Mo(110)-(2×1)-O (θ = 1/2, 3-fold hollow sites), C atom (bonded to 3 H and Ga, and to Mo of the surface) of intact adsorbed GaMe3, at a coverage of 0.89/nm²; r2SCAN+rVV10 (remark: at best metastable, as a reacted form is lower); min. C-H bond distance 1.09 angstrom; longest C–H bond length 1.13 angstrom; d(C–Ga) 2.14 angstrom; C(adsorbate)-Mo(surface) bond distance 2.43 angstrom; vertical distance above the highest heavy atom of the adsorbate-free surface 1.4 angstrom